Formula, Symmetry, Case, Theory, Remark, Result
4H-SiC, P63mc, "C on Si's site next to interstitial H, 4H polytype, charge -1, Cs symmetry", HSE06 at r2SCAN's lattice, -, length of the defect's C-H bond 1.097 Å
gaseous CuCl2, -, name: copper dichloride, binary-encounter-Bethe (BEB) theory on Hartree-Fock orbitals with an ωB97M-V threshold, not checked against measurements; Hartree-Fock's electronic state may differ from DFT's, "electron-impact ionization rate constant (Maxwellian EEDF, Te = 2 eV) 1.7e-16 m³/s; electron-impact ionization rate constant (Maxwellian EEDF, Te = 3 eV) 1.7e-15 m³/s; electron-impact ionization rate constant (Maxwellian EEDF, Te = 5 eV) 1.2e-14 m³/s; electron-impact ionization rate constant (Maxwellian EEDF, Te = 10 eV) 6.3e-14 m³/s"
bare Ru(0001) slab, -, "N atom (in C8H20N2Si; bonded to 2 C and Si, and to Ru of the surface) of reacted SiH2(NEt2)2 (split into C8H20N2Si (on Ru) and 2 × H (on Ru)), coverage = 0.63/nm2", PBEsol ΔSCF on r2SCAN+rVV10 geometries, "its lab check passed, but had no case like this; other products may be lower", "EB(N 1s) (EF = 0, calibrated to one experimental line) 398.96 eV"
rupture of the Ga–O linkage of Ga(OH)2(H2O)–OSi(OH)3 (a molecular model of gallium silicate) on reaction with HCl in water, -, "reactants plus 3 explicit H2O, preformed etchant complex conc. 1 M, incoming group attaches to the metal first", ωB97M-V/SMD//B3LYP-D4, "this method missed its lab check; includes the metal's uptake of water; the metal may hold too few waters; forms with a further bridge, which can be much lower, were left out", "Gibbs free energy of association of the separated reactants into the reactant complex at 25 °C -29.5 kJ/mol; activation free energy from the separated reactants to the first transition state (Ga–Cl bond formation) at 25 °C -25.7 kJ/mol; Gibbs free energy of the first intermediate (bond intact, new non-water ligand on the metal) relative to the separated reactants at 25 °C -50.5 kJ/mol; second-intermediate free energy referenced to the free reactants (bond not yet broken, entering group other than water bonded to the metal, 25 °C) -25.7 kJ/mol; ΔG(TS3, Ga–O cleavage) vs. separated reactants at 25 °C -20.3 kJ/mol; relative Gibbs energy of the post-reaction complex (25 °C, separated reactants as zero) -39.8 kJ/mol"
isolated neutral Y–Ta atom pair, -, "lowest-energy state found, zero impact parameter, as a function of c.m. collision energy", scalar-relativistic LDA, "not checked against measurements; lacks spin-orbit coupling, which matters here", closest-approach distance at 1 eV 1.805 Å; closest-approach distance at 3 eV 1.737 Å; closest-approach distance at 10 eV 1.600 Å; closest-approach distance at 30 eV 1.415 Å; closest-approach distance at 100 eV 1.165 Å
reaction MoHCp(CO)3(g) + 1/4 CH3CH(CH3)OH(g) → Mo(s) + 1/4 CH3C(CH3)O(g) + 13/8 CH2CHCCH(g) + 3/2 CO2(g), -, -, ωB97M(2) with measured sublimation enthalpies, the same calculation in ωB97M-V missed its lab check, 298 K reaction enthalpy 2.81 eV
YCo2B2, I4/mmm, crystal structure from r2SCAN, r2SCAN + spin-orbit coupling + Boltzmann transport with a constant mean free path, not checked against measurements, "orbital contribution to the transverse MR ratio (3-axis avg., B·λ = 100 T·nm) 0.32 %; orbital contribution to the transverse MR ratio (3-axis avg., B·λ = 1000 T·nm) 13 %; orbital Δρ/ρ (B ∥ I, three-axis average, Bℓ = 100 T nm) 0.086 %; orbital Δρ/ρ (B ∥ I, three-axis average, Bℓ = 1000 T nm) 2.6 %"
amorphous indium gallium oxide with an atomic In:Ga ratio of 3:1, -, "O atom (bonded to 3 In; 2.68 Å from the defect) at an O vacancy (charge 0; the missing O was bonded to 3 In and 1 Ga; nearest metals Ga at 1.6 Å, In at 1.9 Å, In at 2.4 Å, In at 2.5 Å and In at 3.7 Å)", HSE06 on r2SCAN geometries, such values missed their lab check; a learned potential made the glass, ¹⁷O quadrupolar coupling constant C_Q 3.50 MHz
Cu2O(100) with 5.6 bridging OH per nm² (a model of copper's native oxide), -, "reaction Ru(PhEt)(Et-chd) → C16H21Ru* + H* (by C-H scission; Ru(PhEt)(Et-chd) = (1-ethyl-1,4-cyclohexadiene)(ethylbenzene)ruthenium), 1.43 nm² cell", HSE06-D3(BJ)//r2SCAN+rVV10, r2SCAN+rVV10 missed its lab check on barriers; a lower path may exist; crowded by its periodic images, barrier height measured from the adsorbed state 1.79 eV; apparent activation energy relative to the separated reactants 0.44 eV
reaction Rh(Me-amd)(CO)2* → Rh(CH3NC(CH3)NCH2)(CO)2* + H* on Rh(111), -, "Me-amd: N,N'-dimethylacetamidinate", rev-vdW-DF2, -, "C-H bond length in the transition state (breaking bond) 1.58 Å; ν_imag of the transition state (magnitude, slab frozen) 840 cm⁻¹; net Bader charge of the adsorbate at the transition state -0.10 e; zero-point energy correction to the forward activation energy -0.18 eV"
reaction CCCC* → 2 C2* on Si-terminated MnP-type RhSi(011) (axes b < a < c), -, -, r2SCAN+rVV10//rev-vdW-DF2, not checked against measurements, "energy change of the surface reaction, each species adsorbed on its own 0.62 eV"
baddeleyite (zirconium oxide), -, "oxygen divacancy (Vac_{O}–Vac_{O}), charge -1, spin 1/2, on the O site with 4 Zr at a mean 2.21 Å and the O site with 4 Zr at a mean 2.21 Å, about Ci symmetry, nucleus: Zr with 7 O at 2.05 to 2.28 Å, 4.07 Å from the atom with the most spin, mean of 2 alike", r2SCAN on HSE06 geometries, not checked against measurements, CQ(⁹¹Zr) -23.6 MHz
gas-phase reaction Nb(OEt)5 → Nb(OH)(OEt)4 + C2H4, -, -, r2SCAN-D4//PBE0-D3(BJ), not checked against measurements, "heat of reaction at 298 K (ΔH, negative if exothermic) 66.3 kJ/mol"
one molecule of O2 on freestanding holey graphene with one carbon hexagon removed and the 6 C atoms bordering the hole exchanged for N, -, -, RPBE-D3(0) on r2SCAN+rVV10 geometries, "r2SCAN+rVV10 missed its lab check on the few such cases measured; partly strain, at r2SCAN+rVV10's lattice constant", permeation transition-state energy relative to the gas phase 0.254 eV; translocation barrier measured from the physisorption minimum 0.37 eV
"antipolar Pbca phase of ZrO2 with Ga and Ta substituted on 3.12% and 3.12% of the cation sites, respectively", -, "stress-free, Zr30GaTaO64 SQS supercell, one configuration", HSE06 on r2SCAN+rVV10 geometries, not checked against measurements, energy relative to the polar orthorhombic Pca2_1 phase -0.5 meV per formula unit
InGaZnO4 (R3m) with Sb on 25% of the Zn sites (3.1×10²¹ cm⁻³), -, "crystal with Ga and Zn in separate layers, periodic array of neutral dopants, at the undoped r2SCAN lattice, site symmetry m, no spin-orbit coupling", DFT (r2SCAN), not checked against measurements; its carriers are neither clearly free nor bound; the conduction band edge is ill-defined, energy of the lowest split conduction-band-edge level in the doped crystal relative to the undoped edge -1.378 eV; spectral weight of the lowest level formed by splitting of the conduction band edge Ec 51 %; energy of the second-lowest split conduction-band-edge level in the doped crystal relative to the undoped edge 0.938 eV; CB-edge spectral weight in the 2nd-lowest split level 44 %
clean TiC(100) surface, -, "reaction MoO2Cl2 → MoOCl2* + O*, 10 Pa gas pressure, 1.21 nm² cell", transition-state theory on r2SCAN+rVV10, this method missed its lab check on sticking probabilities; a higher saddle may lie on the way; with estimated vibrations, "lg(A/s⁻¹) for the forward reaction of the adsorbed reactant, T = 250 °C 13.8; log10(k/s⁻¹) from the adsorbed state at 250 °C -4.1"
Y/V co-doped tetragonal ZrO2 (P42/nmc) with 3.12% Y and 3.12% V on the cation sites, -, "stress-free, Zr30YVO64 SQS supercell, one configuration", r2SCAN+rVV10, -, average Bader charge of Y 2.26 e; average Bader charge of Zr 2.70 e; average Bader charge of V 2.32 e; average Bader charge of O -1.34 e
rock salt titanium mononitride, Fm-3m, "migration of the Sn_{Ti}–Vac_{Ti} pair, path: the lowest for long-range travel", DFT (r2SCAN), a rival form or path lies close; not checked against measurements, "migration volume ΔVm = ∂Em/∂P 6.9 Å3; lowest slope of migration energy vs. tensile biaxial strain in the (001) plane among hop orientations -286 meV/%; maximum ∂Em/∂ε_biax over orientations, (001) plane, tensile strain positive -155 meV/%; minimum strain derivative of the migration barrier over orientations, uniaxial stress along [100] (tensile strain positive) -117 meV/%; (∂Em/∂ε)_max over orientations, uniaxial stress along [100], tension positive -10 meV/%"
product surface of O-H* + WF6 → O-WF5* + HF on methylated amorphous SiO2 (a model for SiOCH with 2.8 Si-CH3 and 1.4 OH per square nanometer), -, "reaction WF5* + H2 → WHF4* + HF, 10 Pa gas pressure, 1.45 nm² cell", transition-state theory on ωB97M-V//r2SCAN+rVV10, not checked against measurements; one patch of a glass that a learned potential made; the slab may have a lower form, "Arrhenius activation energy Ea with the adsorbed state as initial state, T = 250 °C 1.84 eV; log10(k/s⁻¹) from the adsorbed state at 250 °C -8.3; log10 of the reverse rate constant in s⁻¹ at 250 °C 7.0; log10 of the reactive sticking probability at 250 °C -20.6"
the gas-phase dissociative ionization e⁻ + GeH2(NCMe) → GeH(NCMe) + H⁺ + 2 e⁻, -, NCMe: acetonitrile, B2GP-PLYP-D3(BJ)//ωB97X-D3(BJ), not checked against measurements, thermochemical reaction threshold ΔE(0 K) 16.43 eV
4-layer stack of H-MoTe2 in AbA BaB AcA CaC stacking, -, "sites labeled bottom to top, uppercase for anions and lowercase for cations", optB86b-vdW, not checked against measurements, in-plane lattice parameter a constrained to the monolayer value 3.518 Å; interlayer binding energy Eb per interface 25.73 meV/Å²; ΔV (top vacuum − bottom vacuum) -56.6 mV; out-of-plane 2D polarization (positive upward) -0.501 pC/m
aqueous equilibrium [B(OH)4]⁻ + H3PO4 ⇌ [B(HPO4)(OH)2]⁻ + 2 H2O, -, "ligand, in any protonation state: phosphate", r2SCAN-D4/SMD//B3LYP-D4 with 12 explicit outer waters, "not checked against measurements, and ωB97M-V/SMD's mean absolute error on binding constants is 1.8 log units", logarithmic equilibrium constant log K at 25 °C 3.7
bond-breaking step that turns adsorbed CH2CCHCCH2 into adsorbed CH2CCHCCH plus hydrogen adatom on Al/Ni-terminated NiAl(110), -, -, r2SCAN+rVV10//rev-vdW-DF2, the same calculation in rev-vdW-DF2 missed its lab check, activation energy from the adsorbed reactant 1.07 eV
elemental silver, Fm-3m, substitutional F (F_{Ag}), DFT (r2SCAN), -, "ΔV_rel, 216-site supercell -3.3 Å3; minimum interatomic distance between the defect atom and Ag 2.61 Å; Δr(F), displacement of the defect atom from the site centre 0.45 Å; Bader charge of the F defect atom -0.76 e"
baddeleyite-type hafnium dioxide, -, "W substituting for Hf (W_{Hf}), charge +1, spin 1/2, about C1 symmetry, nucleus: Hf with 7 O at 2.04 to 2.28 Å, 3.41 Å from the atom with the most spin", r2SCAN on HSE06 geometries, -, Voronoi spin population of the atom 0.007 electrons
N in place of one Ta atom 0.6 Å below the N-terminated ε-TaN(10-11) surface, -, optimized geometry has N off its nominal site, rev-vdW-DF2, "this method missed its lab check on pure metals; metastable, as the impurity lies over 1 eV lower away from the site", substitution energy E_sub with NH3 gas minus 3/2 H2 as the N reservoir and solid Ta as the Ta reservoir 2.99 eV
amorphous InGaZnO4 (a-InGaZnO4), -, "O atom (bonded to 1 In and 1 Ga at 1.79 to 2.02 Å), sample 8, generated by quenching, no defect introduced", LAK on r2SCAN geometries, such values missed their lab check; a learned potential made the glass, ¹⁷O quadrupolar coupling constant C_Q -5.63 MHz
gas-phase reaction Mo(tBu)F5 → MoF5 + tBu, -, -, a collision-limit estimate on ωB97M-V//PBE0-D3(BJ), "not checked against measurements; unsure, as CCSD(T) disagrees", "log10 k∞ (s⁻¹), upper bound, 200 °C 11.1; log10 k∞ (s⁻¹), upper bound, 300 °C 12.7"
Al2O3/cation-terminated In0.5Ga0.5As(001), -, Al atom (bonded to 5 O at 1.87 to 1.97 Å; 4.5 Å into the amorphous Al2O3 from the interface) in a stack, PBEsol ΔSCF on HSE06 geometries, atoms' shifts narrowly missed their lab check; one small model of the interface; the alloy is an ordered stand-in; the frozen core made Al's shifts 12% off in test molecules, "Al 2p core-level shift with respect to the mean binding energy in the a-Al2O3 interior 0.25 eV; Al 2p binding-energy shift in the initial-state approximation, referenced to the mean line inside the amorphous Al2O3 layer 0.29 eV; Al 2p final-state shift vs. the mean BE inside the a-Al2O3 layer -0.04 eV"
wurtzite GaN, P63mc, "Be on Ga's site next to a vacancy of Ga, in the lowest form on its migration path", DFT-PBEsol, the pair may not be bound; a rival form or path lies close; not checked against measurements, "minimum eigenvalue of the elastic dipole tensor P(q = -4), electron chemical potential at the VBM (positive for a defect that expands the host) -5.5 eV; middle eigenvalue of the elastic dipole tensor, charge state -4, EF at the valence band maximum (positive for lattice expansion) -5.0 eV; maximum eigenvalue of the elastic dipole tensor Pij for q = -4 and EF = E_VBM (positive = expansive) 4.3 eV"
surface formed by adsorbing 0.9 F per nm² on clean NiSi(010) (Miller indices in the Pnma cell whose shortest axis is b), -, simulation cell with a 1.13 nm² cross-section parallel to the surface, rev-vdW-DF2//r2SCAN+rVV10, "a rebuilt layer, which a real surface needn't reach; the starting surface has a lower form", work function 5.04 eV; work function change relative to the unmodified surface 0.17 eV